Computed values

CaAu<sub>10</sub>Al<sub>2</sub> (Fmmm)
functional: r2SCAN
N(E<sub>F</sub>) with SOC: 0.29 per eV per atom

Nd<sub>3</sub>Pt<sub>4</sub> (R-3)
functional: r2SCAN
N(E<sub>F</sub>) with SOC: 0.45 per eV per atom

PtZnAl (Cmcm)
functional: r2SCAN
N(E<sub>F</sub>) with SOC: 0.28 per eV per atom
binding energy per atom relative to free atoms (SOC included): 4.07 eV per atom

NaAcCu<sub>2</sub>Sb<sub>2</sub> (P-3m1)
functional: r2SCAN+rVV10
N(E<sub>F</sub>) with SOC: 0.10 per eV per atom

VIr<sub>5</sub> (Cmmm)
functional: r2SCAN
N(E<sub>F</sub>) with SOC: 0.53 per eV per atom
binding energy per atom relative to free atoms (SOC included): 6.45 eV per atom

Rh<sub>2</sub>SiSb (Pmc2<sub>1</sub>)
functional: r2SCAN
N(E<sub>F</sub>) with SOC: 0.15 per eV per atom

W3MnIr4 (I4/mmm)
functional: r2SCAN
N(E<sub>F</sub>) with SOC: 0.52 per eV per atom
binding energy per atom relative to free atoms (SOC included): 6.73 eV per atom

Sc<sub>5</sub>Zn<sub>2</sub>Sb (I4/mcm)
functional: r2SCAN
N(E<sub>F</sub>) with SOC: 0.70 per eV per atom